DFT results

Compound, Symmetry, Case, Method, Remark, Result
Cu, Fm-3m, "B step (close-packed, with a triangular microfacet) on the (111) surface, unreconstructed, one layer high, from the vicinal (553) surface with terraces 9.5 Å wide", PBEsol, -, "lowering of the step energy by relaxation (per period) 43 meV; number of missing neighbours per period (within 3.03 Å, beyond the terraces') 2; step period 2.52 Å; step height 2.06 Å"
Zr-O bond breaking by F⁻(aq) in ZrO2 modeled as a ZrF3-OZr(OH)3 cluster, -, "3 further explicit waters, etchant at 1 mol/L, a path on which the metal first binds the new group", ωB97M-V/C-PCM//B3LYP-D4, "this method missed its lab check; the change with temperature is unreliable; the metal has fewer neighbors than in many solids, so may react far more easily than its film; the metal may hold too few waters; ωB97M-V's barriers on metals are below measured ones; forms with a further bridge, which can be much lower, were left out", "log10 of the Eyring rate per bond in s⁻¹ (80 °C, 1 mol/L of etchant) 0.7"
"a-InGaZnO4 (low density, 5.53 g/cc)", -, "Ga atom (bonded to 4 O; 3.51 Å from the defect) at interstitial H (charge -1; as a hydroxyl; nearest metals Zn at 2.4 Å, Ga at 2.5 Å, In at 2.5 Å, In at 2.8 Å and Ga at 3.2 Å)", r2SCAN, "not checked against measurements; a learned potential made the glass; metals trap two of the electrons, and in HSE06 such forms are almost never as stable as charge +1; includes a lasting rearrangement of the glass; without the cell's charged background, about 0.2 eV higher per unit of positive charge; with the core hole its sign may differ", initial-state Ga 1s binding-energy shift (relative to its element's mean in the defect-free film) -0.40 eV; initial-state Ga 1s binding-energy shift (relative to the same atom without the defect) -0.15 eV
elementary step cyclo[C(CHCH2)CHCHCHCHCH]* → cyclo[C(CHCH)CHCHCHCHCH]* + H* on the Mo(111) surface, -, -, harmonic transition-state theory on RPBE//rev-vdW-DF2, -, "log10 of the forward rate constant in s⁻¹ (200 °C) 4.8; log10 of the forward rate constant in s⁻¹ (300 °C) 6.1; log10 of the forward rate constant in s⁻¹ (400 °C) 7.1; log10 of the backward rate constant in s⁻¹ (300 °C, per site at unit coverages) 5.9; log10 of the reaction probability per collision from the gas (300 °C) -2.4"
palladium monosilicide, #62, 0.2 at.% excess Si, RPBE + transition-state theory with r2SCAN vibrations, the same calculation in r2SCAN missed its lab check on diffusion in compounds; a lower path may exist, Arrhenius activation energy at 300 °C of the net-transport (not tracer) diffusivity of Si (along c) 2.33 eV; log10 of the net-transport (not tracer) diffusivity of Si in cm²/s at 100 °C (along c) -30.3; log10 of the net-transport (not tracer) diffusivity of Si in cm²/s at 300 °C (along c) -19.9; log10 of the net-transport (not tracer) diffusivity of Si in cm²/s at 400 °C (along c) -16.9
monoclinic HfO2(001) between Ti3AlC(001) electrodes, -, O atom (bonded to 1 Ti at 1.90 Å and 2 Hf at 2.02 to 2.04 Å; 1.8 Å into the monoclinic HfO2(001) from the electrode's outer plane) in a stack, LAK ΔSCF on r2SCAN geometries, atoms' shifts narrowly missed their lab check; one small model of the interface; the stack's own moments are left out; the shift's zero is unsure by a few tenths of an eV, core-level O 1s binding-energy shift (relative to the mean line 3 to 5.5 Å from the metal in the monoclinic HfO2(001)) -0.79 eV
CH3CH(CH3)NCH2/NiAl(110) with mixed Al/Ni termination, -, -, rev-vdW-DF2, -, zero-point energy change on adsorption 0.03 eV; net Bader charge on the adsorbate -1.11 e; work function change on adsorption (one adsorbate per 0.94 nm²) -0.65 eV; highest harmonic wavenumber of the adsorbate 3012 cm-1
bare ruthenium(0001), -, "reaction [C4H7O]* + Hf(OtBu)4 → OtBu* + [C4H7O]Hf(OtBu)3* (Hf(OtBu)4 = tetrakis(tert-butoxo)hafnium) at a full inhibitor layer of butanal (bound by butanal → C4H7O* + ½ H2; 3.8 per nm²), 1.57 nm² cell, gas at 10 Pa", transition-state theory on optB88-vdW//r2SCAN+rVV10, "not checked against measurements; from a constrained structure, not a true saddle; the final products' energy is unknown; with estimated vibrations", "log10 of the net rate per site in s⁻¹, ignoring competing reactions (150 °C) -30.7; log10 of the net rate per site in s⁻¹, ignoring competing reactions (250 °C) -25.9; log10 of the net rate per site in s⁻¹, ignoring competing reactions (350 °C) -22.5"
the reaction Al(Me-amd)(CH3)* → Al(Me-amd)* + CH3* on Al-terminated RuAl(100), -, "Me-amd: N,N'-dimethylacetamidinate", harmonic transition-state theory on rev-vdW-DF2, this method missed its lab check on barriers, "log10 of the forward rate constant in s⁻¹ (200 °C) 1.6; log10 of the forward rate constant in s⁻¹ (300 °C) 3.7; log10 of the forward rate constant in s⁻¹ (400 °C) 5.2; log10 of the backward rate constant in s⁻¹ (300 °C, per site at unit coverages) 6.3"
rutile TiO2 with 1 Hf for Ti in 8 formula units, -, "(101) film clamped to the lattice of MoO2, space group P1", HSE06 on r2SCAN+rVV10 geometries, not checked against measurements; for one orientation of the dopants, calculated band gap 3.67 eV
"loss of a C atom from CC(O)CHC(C)O* to the Rh(211) surface, leaving CC(O)CHCO* + C*", -, -, RPBE//rev-vdW-DF2, not checked against measurements, reaction energy (each species adsorbed separately) -0.14 eV
a-SiO2 (4.1 OH/nm²), -, "reaction [C2H3O2]* + Ru(dmpd)2 → dmpd* + [C2H3O2]Ru(dmpd) (Ru(dmpd)2 = bis(2,4-dimethylpentadienyl)ruthenium) at a full inhibitor layer of acetic acid (bound by AcOH + OH* → C2H3O2* + H2O; 3.4 per nm²), less one molecule per cell,, 1.45 nm² cell, gas at 10 Pa", transition-state theory on ωB97M-V//r2SCAN+rVV10, "not checked against measurements; a higher saddle may lie on the way; a lower path may exist; from a constrained structure, not a true saddle; one patch of a glass that a learned potential made; the slab has a lower form; with estimated vibrations", log10 of the rate constant of the reaction from the adsorbed state in s⁻¹ (250 °C) -25.9
gas-phase dissociation TeHPh → TePh + H, -, -, ωB97M-V//ωB97X-D3(BJ), not checked against measurements, bond dissociation energy at 0 K 2.60 eV
"fluorinated wurtzite ZnO(0001), with 5.6 bridging F per nm²", -, "etch step *ZnF2 + *O + HF(g) + H2O(g) → *ZnF2-F + *O-H + H2O(g) (HF splitting its H-F bond over ZnF2 and O, with H2O as the proton's relay), 1.08 nm² cell", RPBE//r2SCAN+rVV10, not checked against measurements; the polar slab has an unscreened field, "co-adsorption energy of both molecules before reaction (negative if bound) -1.14 eV; reaction energy (from the separated reactants to the separated products, at the best site found) -0.24 eV"
m-zirconia, -, "aluminum atom occupying a zirconium lattice site, charge 0, spin 1/2, about C1 symmetry, nucleus: O with 1 Al at 1.86 Å and 2 Zr at 2.04 to 2.16 Å, 2.68 Å from the atom with the most spin", r2SCAN on HSE06 geometries, "a lower, rearranged state exists", quadrupole coupling eQVzz/h of ¹⁷O -0.78 MHz; net spin on the atom (in its Voronoi cell) 0.048 electrons
amorphous Si3N4 with 4.3 NH2 and 4.3 NH per nm², -, "reaction [C6H4N3]* + Mo(CO)6 → [C6H4N3]Mo(CO)5* + CO at a full inhibitor layer of benzotriazole (bound by benzotriazole + NH2* → C6H4N3* + NH3; 3.4 per nm²), less one molecule per cell,, 1.16 nm² cell, gas at 10 Pa", transition-state theory on ωB97M-V//r2SCAN+rVV10, not checked against measurements; an unconfirmed saddle; its edge-sharing tetrahedra may be unusually reactive; one patch of a glass that a learned potential made; the slab has a lower form; with estimated vibrations, Arrhenius activation energy of the reaction from the adsorbed state (250 °C) 1.25 eV; log10 of the rate constant of the reaction from the adsorbed state in s⁻¹ (250 °C) 0.8; log10 of the reverse rate constant in s⁻¹ (250 °C) 9.4; log10 of the reaction probability per collision (250 °C) -9.2